{"compound": "Ni8N", "space_group": "Fm-3m", "system": "NM calculation", "method": "vdW-DF-cx", "density of states N(E) averaged over approximately E_F ± 0.2 eV [states/eV per atom]": 1.590}
{"compound": "Si3Ta2C2N3", "space_group": "R3m", "system": "at a pressure of 16 GPa", "method": "r²SCAN+rVV10", "density of states N(E) averaged over approximately E_F ± 0.2 eV [states/eV per atom]": 0.172}
{"compound": "Al2CuRu", "space_group": "Imm2", "method": "optB88-vdW", "density of states N(E) averaged over approximately E_F ± 0.2 eV [states/eV per atom]": 0.471, "avg. Fermi velocity v_F [10⁵ m/s]": 4.183}
{"compound": "Ru4HfGe3", "space_group": "Pmmm", "method": "PBEsol+SOC", "density of states N(E) averaged over approximately E_F ± 0.2 eV [states/eV per atom]": 0.211}
{"compound": "ZnRh2Hf2", "space_group": "Immm", "method": "vdW-DF-C09", "density of states N(E) averaged over approximately E_F ± 0.2 eV [states/eV per atom]": 0.706}
{"compound": "SrPtCuGa2", "space_group": "P4/nmm", "method": "optB88-vdW", "remark": "doubtful", "density of states N(E) averaged over approximately E_F ± 0.2 eV [states/eV per atom]": 0.494}
{"compound": "Li5Cd", "space_group": "P-62m", "method": "r²SCAN", "density of states N(E) averaged over approximately E_F ± 0.2 eV [states/eV per atom]": 0.390}
{"compound": "AlInHf4", "space_group": "Cmmm", "method": "HSE06", "density of states N(E) averaged over approximately E_F ± 0.2 eV [states/eV per atom]": 0.302}
{"compound": "Co2Mn", "space_group": "Fd-3m", "method": "PBEsol+SOC", "density of states N(E) averaged over approximately E_F ± 0.2 eV [states/eV per atom]": 1.103, "highest spin moment of any atom [μ_B]": 3.458, "largest magnitude of the atomic orbital moment μ_L [μ_B]": 0.085}
{"compound": "Cr6AlP", "space_group": "Pm-3", "method": "MS1", "density of states N(E) averaged over approximately E_F ± 0.2 eV [states/eV per atom]": 0.630}
{"compound": "GaCu3S6", "space_group": "Cmmm", "method": "PBEsol", "density of states N(E) averaged over approximately E_F ± 0.2 eV [states/eV per atom]": 0.588}
{"compound": "Ni4Pd3Fe", "space_group": "I4/mmm", "method": "HSE06", "density of states N(E) averaged over approximately E_F ± 0.2 eV [states/eV per atom]": 0.292, "electron spin polarization in an energy window around E_F [%]": -14.50, "highest spin moment of any atom [μ_B]": 3.575}
{"compound": "1T-PdSe2", "space_group": "P-3m1", "method": "vdW-DF2", "density of states N(E) averaged over approximately E_F ± 0.2 eV [states/eV per atom]": 0.472, "avg. Fermi velocity v_F [10⁵ m/s]": 4.262, "G_Hill [GPa]": 16.59, "isotropic Young's modulus in the Voigt–Reuss–Hill (VRH) scheme [GPa]": 44.49, "C11 [GPa]": 98.72, "C12 [GPa]": 38.11}
{"compound": "NbS", "space_group": "P-6m2", "system": "+2% biaxial strain in the (10-10) plane, other dimensions held", "method": "BEEF-vdW", "density of states N(E) averaged over approximately E_F ± 0.2 eV [states/eV per atom]": 0.699, "avg. Fermi velocity v_F [10⁵ m/s]": 5.229, "ΔE vs. the undeformed cell [meV/atom]": 15.40, "mean biaxial stress (tension positive) [GPa]": 7.724}
{"compound": "UGeSe", "space_group": "I4/mmm", "method": "r²SCAN", "density of states N(E) averaged over approximately E_F ± 0.2 eV [states/eV per atom]": 1.883, "electron spin polarization in an energy window around E_F [%]": 90.04, "highest spin moment of any atom [μ_B]": 2.036, "expt.": "ordered moment = 0.3 μB (UGeTe type, for U)"}
{"compound": "Sn4AlMg3", "space_group": "Pmmm", "method": "PBEsol", "density of states N(E) averaged over approximately E_F ± 0.2 eV [states/eV per atom]": 0.433}
{"compound": "AlCu3Ni3Rh", "space_group": "R3m", "method": "mBEEF", "density of states N(E) averaged over approximately E_F ± 0.2 eV [states/eV per atom]": 0.730}
{"compound": "Ni4IrW", "space_group": "F-43m", "system": "(001) in-plane biaxial strain of -1.5%", "method": "optB88-vdW", "density of states N(E) averaged over approximately E_F ± 0.2 eV [states/eV per atom]": 1.031}
{"compound": "SrAuSn2", "space_group": "Cmcm", "system": "-2% uniaxial strain along [100]", "method": "r²SCAN", "density of states N(E) averaged over approximately E_F ± 0.2 eV [states/eV per atom]": 0.318, "ΔE vs. the undeformed cell [meV/atom]": 1.444, "longitudinal stress in uniaxial tension (+) or compression (−) [GPa]": -0.731}
{"compound": "YNi2Ge2", "space_group": "I4/mmm", "method": "r²SCAN", "density of states N(E) averaged over approximately E_F ± 0.2 eV [states/eV per atom]": 0.632}
{"compound": "FeNb8", "space_group": "Fmmm", "system": "at a pressure of 8 GPa", "method": "MS0", "density of states N(E) averaged over approximately E_F ± 0.2 eV [states/eV per atom]": 0.906}
{"compound": "Al5NiCoTa", "space_group": "Pmm2", "system": "using the TaNbNiAl5 cell parameters", "method": "LDA", "density of states N(E) averaged over approximately E_F ± 0.2 eV [states/eV per atom]": 0.509}
{"compound": "Ni3Co5Pt2", "space_group": "P3m1", "method": "r²SCAN", "density of states N(E) averaged over approximately E_F ± 0.2 eV [states/eV per atom]": 0.946, "electron spin polarization in an energy window around E_F [%]": -70.67, "highest spin moment of any atom [μ_B]": 2.044}
{"compound": "Pt2MoS4Te2", "space_group": "C2/m", "method": "PBEsol", "remark": "doubtful: it relaxed to a cell whose proportions differ from the given one's by over 8%", "density of states N(E) averaged over approximately E_F ± 0.2 eV [states/eV per atom]": 0.316, "electron spin polarization in an energy window around E_F [%]": 2.48, "highest spin moment of any atom [μ_B]": 0.857}
{"compound": "SmCuGe", "space_group": "P4/nmm", "method": "HSE06", "remark": "not the ground state", "density of states N(E) averaged over approximately E_F ± 0.2 eV [states/eV per atom]": 0.404, "electron spin polarization in an energy window around E_F [%]": 39.34, "highest spin moment of any atom [μ_B]": 5.203}
{"compound": "Al3AgNi2", "space_group": "P3m1", "method": "mBEEF", "density of states N(E) averaged over approximately E_F ± 0.2 eV [states/eV per atom]": 0.404}
{"compound": "Sc2Zn", "space_group": "I4/mmm", "system": "on the lattice of Sc2Ag", "method": "PBEsol", "density of states N(E) averaged over approximately E_F ± 0.2 eV [states/eV per atom]": 1.443, "avg. Fermi velocity v_F [10⁵ m/s]": 1.882}
{"compound": "Zn3PdBa", "space_group": "Pm-3m", "system": "at a pressure of 6 GPa", "method": "LDA", "density of states N(E) averaged over approximately E_F ± 0.2 eV [states/eV per atom]": 0.528}
{"compound": "Zr2B3", "space_group": "Cmcm", "system": "under uniaxial strain of +1% in the [001] direction", "method": "vdW-DF2", "density of states N(E) averaged over approximately E_F ± 0.2 eV [states/eV per atom]": 0.383}
{"compound": "ZnLa2Sb4", "space_group": "P-4m2", "method": "SCAN", "density of states N(E) averaged over approximately E_F ± 0.2 eV [states/eV per atom]": 0.361}
{"compound": "Cu5TaTi4", "space_group": "P4/mmm", "method": "r²SCAN", "density of states N(E) averaged over approximately E_F ± 0.2 eV [states/eV per atom]": 1.105}
{"compound": "NbZr2Sb", "space_group": "P4/mmm", "method": "r²SCAN", "density of states N(E) averaged over approximately E_F ± 0.2 eV [states/eV per atom]": 0.557, "avg. Fermi velocity v_F [10⁵ m/s]": 4.256}